Computed values

DFT-r2SCAN run on Sr4AlGe3 in Pmm2 finished: volume = 29.9 Å³ per atom
DFT-r2SCAN run on Li1 P3 Zn4 in R3̄m, no. 166 finished: volume = 17.4 Å³ per atom
DFT-r2SCAN run on La3RuIn in P21/m finished: volume = 30.3 Å³ per atom
DFT-r2SCAN run on C1 Na2 O7 P1 Sc1 in P2₁/m, no. 11 finished: volume = 13.1 Å³ per atom
r²SCAN+rVV10 run on C₈H₁₄Br₂N₂O₂ in P2₁/c, no. 14 finished: volume = 9.8 Å³ per atom
DFT-r2SCAN run on Cu1 F6 Li1 Pd1 in P4₂nm, no. 102 finished: volume = 11.4 Å³ per atom
r²SCAN+U+rVV10 run on Br6 Co1 Hg2 in C2/c, no. 15 finished: volume = 30.7 Å³ per atom
DFT-r2SCAN run on In4 La1 Rh2 in Pnma, no. 62 finished: volume = 21.6 Å³ per atom